1. V2Ga5 (P4/mbm): r²SCAN+rVV10 ρ 7.00 g/cm3, E_compound − E_competing phases -88 meV/atom, cohesive energy (E_coh) 3.89 eV per atom, total DOS at the Fermi energy 0.19 per eV per atom
2. Ti(SCN)2Cl2 (P-1): r²SCAN+D4 ρ 1.98 g/cm3, E_compound − E_competing phases 197 meV/atom
3. thorium monotelluride (P63/mmc): DFT (r2SCAN) ρ 9.56 g/cm3, cohesive energy (E_coh) 5.34 eV per atom, total DOS at the Fermi energy 0.633 per eV per atom [measured: ThTe (CsCl type, Pm-3m): density = 10.65 g/cm³ (X-ray density)]
4. Ba3AsBr3 (P2/m): r²SCAN+rVV10 ρ 4.57 g/cm3, cohesive energy (E_coh) 4.16 eV per atom
5. NaBaTl7 (P-6m2): DFT (r2SCAN) ρ 9.55 g/cm3, E_compound − E_competing phases 21 meV/atom, cohesive energy (E_coh) 2.17 eV per atom, total DOS at the Fermi energy 0.24 per eV per atom
6. Hf3Zr3PdBi2 (P-62m): DFT (r2SCAN) ρ 11.02 g/cm3, E_compound − E_competing phases -13 meV/atom, cohesive energy (E_coh) 5.42 eV per atom, total DOS at the Fermi energy 0.58 per eV per atom
7. Ti3AlH (Pm-3m): DFT (r2SCAN) ρ 4.24 g/cm3, E_compound − E_competing phases -17 meV/atom, cohesive energy (E_coh) 4.40 eV per atom, total DOS at the Fermi energy 0.80 per eV per atom
8. MoZn7 (Fm-3m): DFT (r2SCAN) ρ 8.05 g/cm3, E_compound − E_competing phases 23 meV/atom, cohesive energy (E_coh) 2.01 eV per atom, total DOS at the Fermi energy 0.27 per eV per atom